DFT results

AgInSeSO8 in Cm; r²SCAN; density ρ 4.552 g cm⁻³; nearest-neighbor distance averaged over all atoms 1.674 angstrom; cell parameter a 8.297 angstrom; lattice constant b 5.492 angstrom; cell length c 7.394 angstrom; β (conventional cell) 90.31 deg
monoclinic Al2Ga4SeS5 in #8; HSE06+D3; density ρ 3.490 g cm⁻³; nearest-neighbor distance averaged over all atoms 2.326 angstrom; cell parameter a 18.77 angstrom; lattice constant b 3.613 angstrom; cell length c 9.039 angstrom; β (conventional cell) 117.4 deg
monoclinic ordered Al0.125In0.125Ga0.75Te0.75S0.25 in #8; r²SCAN+D3(BJ); density ρ 5.021 g cm⁻³; nearest-neighbor distance averaged over all atoms 2.512 angstrom; cell parameter a 34.03 angstrom; lattice constant b 3.986 angstrom; cell length c 6.919 angstrom; β (conventional cell) 101.6 deg
ZnPb3S4 in P-1; GGA-PBEsol; density ρ 7.269 g cm⁻³; nearest-neighbor distance averaged over all atoms 2.631 angstrom; average distance between Zn and its 6 nearest neighbours 2.624 angstrom
tetragonal Pd4Pt4In in #139; r²SCAN; density ρ 15.75 g cm⁻³; nearest-neighbor distance averaged over all atoms 2.774 angstrom; cell parameter a 8.464 angstrom; cell length c 3.886 angstrom; average distance between Pt and its 12 nearest neighbours 2.792 angstrom; average distance between Pd and its 12 nearest neighbours 2.800 angstrom
monoclinic BaPb2Zr3O9 in #5; HSE; density ρ 7.298 g cm⁻³; nearest-neighbor distance averaged over all atoms 2.135 angstrom; cell parameter a 10.21 angstrom; lattice constant b 5.986 angstrom; cell length c 7.219 angstrom; β (conventional cell) 90.12 deg
tetragonal BaPbCu4O4 in #119; HSE; density ρ 6.909 g cm⁻³; nearest-neighbor distance averaged over all atoms 1.980 angstrom; cell parameter a 5.661 angstrom; average distance between Ba and its 6 nearest neighbours 2.751 angstrom; average distance between Pb and its 6 nearest neighbours 2.725 angstrom
Pt4Au4MgAg7 in R3m; r²SCAN; density ρ 14.64 g cm⁻³; nearest-neighbor distance averaged over all atoms 2.813 angstrom; cell parameter a 5.710 angstrom; cell length c 28.30 angstrom; average distance between Ag and its 12 nearest neighbours 2.869 angstrom; average distance between Mg and its 12 nearest neighbours 2.852 angstrom
monoclinic Ta2ZnBr2Cl4 in #12; r²SCAN+D3(BJ); density ρ 6.221 g cm⁻³; nearest-neighbor distance averaged over all atoms 2.505 angstrom; cell parameter a 14.30 angstrom; lattice constant b 3.365 angstrom; cell length c 8.658 angstrom; β (conventional cell) 110.9 deg
tetragonal VW7Mo4Pd4 in #107; r²SCAN; density ρ 14.49 g cm⁻³; nearest-neighbor distance averaged over all atoms 2.698 angstrom; cell parameter a 4.507 angstrom; cell length c 24.23 angstrom; average distance between V and its 14 nearest neighbours 2.913 angstrom; average distance between W and its 14 nearest neighbours 2.898 angstrom
monoclinic Sc6ON4 in #12; r²SCAN; density ρ 4.146 g cm⁻³; nearest-neighbor distance averaged over all atoms 2.182 angstrom; cell parameter a 5.514 angstrom; lattice constant b 9.547 angstrom; cell length c 5.515 angstrom; β (conventional cell) 109.4 deg
tetragonal SrAl5Ga in #99; r²SCAN; density ρ 3.224 g cm⁻³; nearest-neighbor distance averaged over all atoms 2.669 angstrom; cell parameter a 4.314 angstrom; cell length c 8.089 angstrom; average distance between Ga and its 3 nearest neighbours 2.590 angstrom; average distance between Al and its 3 nearest neighbours 2.601 angstrom
Cd3Zn3TeS3Se2 in Cm; HSE; density ρ 5.029 g cm⁻³; nearest-neighbor distance averaged over all atoms 2.452 angstrom; cell parameter a 18.07 angstrom; lattice constant b 4.145 angstrom; cell length c 8.293 angstrom; β (conventional cell) 103.4 deg
YbPt3 in Pm-3m; r²SCAN; density ρ 18.67 g cm⁻³
monoclinic ordered CuGaTe0.5S1.5 in #5; r²SCAN; density ρ 4.948 g cm⁻³; nearest-neighbor distance averaged over all atoms 2.338 angstrom; cell parameter a 12.14 angstrom; lattice constant b 5.482 angstrom; cell length c 5.514 angstrom; β (conventional cell) 116.3 deg
rhombohedral Sr3Nb2O8 in #166; r²SCAN; density ρ 4.686 g cm⁻³; nearest-neighbor distance averaged over all atoms 1.988 angstrom; cell parameter a 5.929 angstrom; cell length c 20.14 angstrom; average distance between Sr and its 4 nearest neighbours 2.537 angstrom
tetragonal ordered Zn0.2Cd0.8Se0.8S0.2 in #82; HSE; density ρ 5.303 g cm⁻³; nearest-neighbor distance averaged over all atoms 2.514 angstrom; cell parameter a 9.487 angstrom; cell length c 6.004 angstrom; average distance between Se and its 4 nearest neighbours 2.612 angstrom; average distance between S and its 4 nearest neighbours 2.553 angstrom
monoclinic Cu2SbPS6 in #8; HSE; density ρ 3.233 g cm⁻³; nearest-neighbor distance averaged over all atoms 2.175 angstrom; cell parameter a 10.93 angstrom; lattice constant b 6.628 angstrom; cell length c 8.156 angstrom; β (conventional cell) 124.9 deg
orthorhombic CoCu2Pd6 in #71; GGA-PBEsol; density ρ 11.22 g cm⁻³; nearest-neighbor distance averaged over all atoms 2.635 angstrom; cell parameter a 3.685 angstrom; lattice constant b 8.116 angstrom; cell length c 8.165 angstrom; average distance between Pd and its 12 nearest neighbours 2.682 angstrom
SrSn2O3 in Cmcm; HSE; density ρ 5.457 g cm⁻³; nearest-neighbor distance averaged over all atoms 2.153 angstrom; cell parameter a 6.099 angstrom; lattice constant b 9.589 angstrom; cell length c 7.763 angstrom; average distance between Sr and its 5 nearest neighbours 2.577 angstrom
B12SbP in R3m; GGA-PBEsol; density ρ 3.541 g cm⁻³; nearest-neighbor distance averaged over all atoms 1.791 angstrom; cell parameter a 6.206 angstrom; cell length c 11.91 angstrom; average distance between Sb and its 3 nearest neighbours 2.107 angstrom; average distance between P and its 3 nearest neighbours 1.970 angstrom
orthorhombic BaLu2NiO5 in #71; HSE; density ρ 8.706 g cm⁻³; nearest-neighbor distance averaged over all atoms 2.188 angstrom; cell parameter a 3.741 angstrom; lattice constant b 5.690 angstrom; cell length c 11.22 angstrom; average distance between Lu and its 7 nearest neighbours 2.321 angstrom
Hf2PtS2Te4 in Cm; r²SCAN+D3(BJ); density ρ 7.652 g cm⁻³; nearest-neighbor distance averaged over all atoms 2.577 angstrom; cell parameter a 14.51 angstrom; lattice constant b 3.836 angstrom; cell length c 9.292 angstrom; β (conventional cell) 109.1 deg
triclinic Pt9Ag2Au4 in #2; GGA-PBEsol; density ρ 19.53 g cm⁻³; nearest-neighbor distance averaged over all atoms 2.783 angstrom; cell parameter a 4.827 angstrom; lattice constant b 4.827 angstrom; cell length c 11.74 angstrom; average distance between Au and its 12 nearest neighbours 2.812 angstrom
orthorhombic CrCl2I in #63; r²SCAN+rVV10 (remark: not the ground state); density ρ 3.657 g cm⁻³; nearest-neighbor distance averaged over all atoms 2.446 angstrom; cell parameter a 10.89 angstrom; lattice constant b 6.791 angstrom; cell length c 6.132 angstrom; average distance between Cr and its 4 nearest neighbours 2.353 angstrom
tetragonal Y2PdPtGa4Al8 in #139; r²SCAN; density ρ 5.585 g cm⁻³; nearest-neighbor distance averaged over all atoms 2.577 angstrom; cell parameter a 5.898 angstrom; cell length c 16.65 angstrom; average distance between Pd and its 8 nearest neighbours 2.527 angstrom; average distance between Pt and its 8 nearest neighbours 2.529 angstrom
orthorhombic WCoRh in #44; r²SCAN; density ρ 14.17 g cm⁻³; nearest-neighbor distance averaged over all atoms 2.642 angstrom; average distance between Rh and its 12 nearest neighbours 2.675 angstrom
Y2InGaAl3N7 in Cm; HSE; density ρ 4.901 g cm⁻³; nearest-neighbor distance averaged over all atoms 1.969 angstrom; cell parameter a 14.53 angstrom; lattice constant b 3.332 angstrom; cell length c 8.098 angstrom; β (conventional cell) 110.6 deg
rhombohedral GdNiPd3In in #160; GGA-PBEsol; density ρ 10.74 g cm⁻³; nearest-neighbor distance averaged over all atoms 2.690 angstrom; cell parameter a 5.316 angstrom; cell length c 12.32 angstrom; average distance between Ni and its 6 nearest neighbours 2.564 angstrom; average distance between Pd and its 6 nearest neighbours 2.626 angstrom
monoclinic La2Ru2Ga in #15; r²SCAN; density ρ 8.272 g cm⁻³; nearest-neighbor distance averaged over all atoms 2.608 angstrom; cell parameter a 10.11 angstrom; lattice constant b 5.906 angstrom; cell length c 7.917 angstrom; β (conventional cell) 110.9 deg
triclinic Ge4Se5O3 in #1; HSE; density ρ 4.242 g cm⁻³; nearest-neighbor distance averaged over all atoms 2.008 angstrom; cell parameter a 5.960 angstrom; lattice constant b 6.119 angstrom; cell length c 7.914 angstrom; average distance between O and its 2 nearest neighbours 1.767 angstrom
monoclinic ordered Hf0.25Zr0.25Ti0.5Te2 in #12; r²SCAN+D3(BJ); density ρ 6.648 g cm⁻³; nearest-neighbor distance averaged over all atoms 2.804 angstrom; cell parameter a 13.27 angstrom; lattice constant b 7.760 angstrom; cell length c 9.445 angstrom; β (conventional cell) 134.6 deg